According to HSE06, V2Mo in No. 69 has a DOS within ~0.2 eV of E_F of 0.828 states/eV per atom and an avg. Fermi velocity v_F of 5.524 10⁵ m/s.

At the HSE06 level, TiPtAg in No. 129 shows a DOS within ~0.2 eV of E_F of 0.298 states/eV per atom.

According to optB88-vdW, LaRhP in No. 109 has a DOS within ~0.2 eV of E_F of 0.565 states/eV per atom.

According to vdW-DF3-opt1, MoPt2Au2 in No. 164 (+2% uniaxial strain along [1-100]) has a DOS within ~0.2 eV of E_F of 0.854 states/eV per atom, a strain energy of 2.064 meV per atom and a longitudinal stress in uniaxial tension (+) or compression (−) of 2.189 GPa.

At the PBEsol+U level, Gd2BiO2 in No. 139 shows a DOS within ~0.2 eV of E_F of 0.125 states/eV per atom, a degree of spin polarisation around E_F of -0.81 % and a largest local magnetic moment (spin contribution) of 6.856 μ_B.

At the r2SCAN level, Sc3MgAg2 in No. 123 shows a DOS within ~0.2 eV of E_F of 0.811 states/eV per atom, a directionally averaged bare plasma frequency of 4.174 eV, an unscreened plasma energy in the basal plane of 4.391 eV, a c-axis Drude plasma frequency of 3.702 eV, a (ρλ)_avg over directions of 12.51 10⁻¹⁶ Ω m² and a ρλ perpendicular to the c-axis of 11.87 10⁻¹⁶ Ω m².

According to r2SCAN+rVV10, Sc3CoAl3Sn2 in P-62m (on the lattice of Sc3CoAl3Ge2) has a DOS within ~0.2 eV of E_F of 0.276 states/eV per atom.

According to AM05, VMo2W3 in No. 123 (on the lattice of VNb2W3) has a DOS within ~0.2 eV of E_F of 0.486 states/eV per atom.

At the r2SCAN level, Gd2Ni2Sn in No. 71 shows a DOS within ~0.2 eV of E_F of 0.648 states/eV per atom, a degree of spin polarisation around E_F of 42.44 % and a largest local magnetic moment (spin contribution) of 6.920 μ_B.

At the r2SCAN+SOC level, Ta2W3Ti2 in R-3m (on the lattice of Ta2W3Mo2) shows a DOS within ~0.2 eV of E_F of 1.180 states/eV per atom.

According to r2SCAN+SOC, BaGa2Sn3 in No. 191 (remark: doubtful) has a DOS within ~0.2 eV of E_F of 0.425 states/eV per atom.

At the PBEsol level, BaPtZn in No. 194 (remark: doubtful) shows a DOS within ~0.2 eV of E_F of 0.502 states/eV per atom.

At the revTPSS level, HfIr2Cu in I4/mmm shows a DOS within ~0.2 eV of E_F of 0.753 states/eV per atom and an avg. Fermi velocity v_F of 3.889 10⁵ m/s.

At the r2SCAN+D3(BJ) level, ferrous sulfide in No. 129 (-1% uniaxial strain along [100]) shows a DOS within ~0.2 eV of E_F of 0.452 states/eV per atom, an avg. Fermi velocity v_F of 3.544 10⁵ m/s, a strain energy of 0.350 meV per atom and a longitudinal stress in uniaxial tension (+) or compression (−) of -0.772 GPa.

At the optB88-vdW level, TiNbVBi in I4/mmm (+1% biaxial strain in the (100) plane) shows a DOS within ~0.2 eV of E_F of 0.822 states/eV per atom.

According to WC, YPd6Sb in No. 123 has a DOS within ~0.2 eV of E_F of 0.389 states/eV per atom.